Within SevenNet-l3i5 (machine-learned potential), the (001) surface of FeB-type TiSi (Pnma) (7.4 Å film) is found to have a surface energy of 2.3 J/m2.

Within r2SCAN, C incorporated on the N sublattice (CN) (next to 3 Al and 3 Y) in AlScY2N4 (R-3m) (1 in 16) is found to have a net spin moment of the cell of 1 μB and a largest spin moment on one atom of 0.434 μB.

Within PBE, the (11-20) surface of InScO3 (R3c) (10.8 Å film) (remark: doubtful: it includes the strain energy of another functional's geometry) is found to have a surface energy of 1.3 J/m2.

Within WC, the (010) surface of ZrTiO4 (P21212) (10.3 Å film) (remark: doubtful: it includes the strain energy of another functional's geometry) is found to have a surface energy of 1.1 J/m2.

Within PBEsol, Mn incorporated on the Co sublattice (MnCo) in NiCo2Si6 (P-3m1) (12.5% Mn) is found to have a density of states within about 0.4 eV of the Fermi level of 0.316 states/eV per atom and a spin polarisation near the Fermi level of -1.05 %.

Within PBE, YF3 (Pm-3m) (remark: doubtful) is found to have a hole mass (harmonic mean over directions) of 4.445 m_e.

Within PBEsol, a (111)-oriented film of Nb (about 8 Å thick, with Ta for the outermost Nb) is found to have a mean distance to the nearest neighbour of 2.677 Å, a height between the outermost atoms of 6.909 Å and a distance from a replaced site to the nearest atom of the rest of the film of 2.583 Å.

Within LDA, a neutral N vacancy (next to 1 Ge and 2 Si) in GeSi5N8 (I-4) (28-atom cell, from the pure elements) (remark: doubtful: it includes the strain energy of another functional's geometry) is found to have a defect formation energy of 5.0 eV.

Within PBE0, the neutral Sn vacancy (VSn) in SnSi4C5 (R3m) (40-atom cell) (remark: doubtful: the moment doesn't fit the electron count, so bands are partly filled on this k-mesh) is found to have a computed widest gap near the Fermi level of 0.473 eV, a computed gap between filled and empty levels of 0.000 eV, a net spin moment of the cell of 1.5 μB and a largest spin moment on one atom of 0.380 μB.

PbMg (Pmma) was studied in MACE-MPA-0 (machine-learned potential), where its volume equals 26 Å³/atom.

Within PBEsol, InGa3P2Sb2 (Fmm2) (remark: doubtful) is found to have an elastic Debye temperature of 288.0 K.

the AlGaIn2N4 (010) surface (Cm) (5.0 Å film) was studied in HSE06@PBE, where its electron affinity equals 4.4 eV.